First-principles data

crystal, case, theory, remark, ionization potential (IP) [eV]
germanium selenide, "two-dimensional crystal, ε_biax = +3% in plane", PBEsol, -, 4.8
SnSSe, "two-dimensional crystal, ε_biax = +3% in plane", HSE06, doubtful, 7.2
PbMgO2, two-dimensional crystal, PBEsol, doubtful, 4.2
tin diselenide, two-dimensional crystal, HSE06, -, 6.5
Ge2SSe, "sheet, +2.4% biaxial strain in its plane", PBE, -, 5.0
yttrium iodide, two-dimensional crystal, LDA, -, 6.5
cadmium fluoride, two-dimensional crystal, PBE, -, 8.8
PtZrS2Se2, two-dimensional crystal, PBEsol, doubtful, 5.4
TaOBrI, two-dimensional crystal, HSE06, -, 5.8
SbInSe2Te, sheet, PBE+D3, doubtful, 5.1
ZrSnSSe3, two-dimensional crystal, r²SCAN, -, 6.3
SnZnO2, two-dimensional crystal, PBE, doubtful, 4.2
WSeTe, two-dimensional crystal, PBE, doubtful, 4.5
PtSnSSe3, two-dimensional crystal, PBE, doubtful, 5.5
MoSeTe, two-dimensional crystal, HSE06, doubtful, 5.9
InTeI, "sheet, +1.5% uniaxial strain along a shortest lattice vector", RPBE, -, 6.0
antimony(III) telluride, "two-dimensional crystal, uniaxial Δa/a_0 = -1.6%, with a the shortest lattice vector", PBEsol, -, 4.9
PtSnSe4, "two-dimensional crystal, ε_biax = +0.75% in plane", PBEsol, -, 5.5
ordered Hf0.5Ti0.5SSe, "two-dimensional crystal, ε_biax = +3% in plane", PBE, doubtful, 5.8
Sn2SSe, sheet, PBE0@PBE, -, 4.7
WSe2, "sheet, +1% biaxial strain in its plane", PBEsol, -, 5.2
Hf6S10TeSe, "two-dimensional crystal, ε_biax = +3% in plane", PBE, -, 5.9
ordered WS1.5Se0.5, "two-dimensional crystal, uniaxial Δa/a_0 = -1.5%, with a the shortest lattice vector", r²SCAN, doubtful, 5.5
Zn2PBr, "two-dimensional crystal, uniaxial Δa/a_0 = +0.75%, with a the shortest lattice vector", HSE06@PBE, doubtful, 4.8